Task: estimate the r²SCAN result for N4TiW3 (space group Pm-3m).
Answer: field gradient Vzz (Ti) 0.00 ×10²¹ V/m², field gradient Vzz (W) 7.33 ×10²¹ V/m² and field gradient's asymmetry (W) 0.00

Task: estimate the r²SCAN result for Ca3Ga8Pd3 (space group C2/m).
Answer: states at the Fermi level 0.29 per eV per atom

Task: estimate the r2SCAN+rVV10 result for ordered AlSb0.5P0.5 (space group I-42d).
Answer: mean electron effective mass 0.36 electron masses

Task: estimate the HSE06 result for C12H4Cl8CrN2 (space group C2/c).
Answer: calculated band gap 2.1 eV

Q: What does r²SCAN give for Sr3Ag2In3 (space group Cmcm)?
A: The absorption of a small sphere in water (400 to 700 nm) is 29 μm²/μm³ and the absorption of a small sphere in water (700 to 1350 nm) is 6.6 μm²/μm³.

Q: What does r²SCAN give for ZrCuP (space group P4/nmm)?
A: The resistivity times mean free path along worst axis is 30.8 ×10⁻¹⁶ Ω m².

Q: What does r2SCAN+rVV10 give for GeAs3 (space group R-3m)?
A: The states at the Fermi level per eV per atom of its element (Ge 4s) is 0.11, the states at the Fermi level per eV per atom of its element (Ge 4p) is 0.24, the states at the Fermi level per eV per atom of its element (As 4s) is 0.024 and the states at the Fermi level per eV per atom of its element (As 4p) is 0.16.

Task: estimate the r²SCAN result for CuZn4Zr5 (space group P4/mmm).
Answer: resistivity times mean free path along worst axis 34.4 ×10⁻¹⁶ Ω m²

Task: estimate the r²SCAN result for IrNb8 (space group Fmmm).
Answer: colour CIELAB (L*) 85, colour CIELAB (a*) -1, colour CIELAB (b*) 5 and colour CIELAB (C*) 5

Task: estimate the r²SCAN result for Ag2Ba2Mg3 (space group C2/m).
Answer: wavelength (dip in reflectance) 560 nm and reflectance (dip in reflectance) 64 %

Task: estimate the r2SCAN+U result for NpO6Pa2 (space group P-3m1).
Answer: plasma frequency 1.24 eV, rms Fermi velocity 1.62 ×10⁵ m/s, resistivity times mean free path 55.0 ×10⁻¹⁶ Ω m², lowest plasma frequency 0.30 eV, highest plasma frequency 1.50 eV and resistivity times mean free path along best axis 37.7 ×10⁻¹⁶ Ω m²

Task: estimate the r2SCAN+rVV10 result for niobium oxide dibromide (NbOBr2) (space group C2).
Answer: elastic constant (C46) -3.0 GPa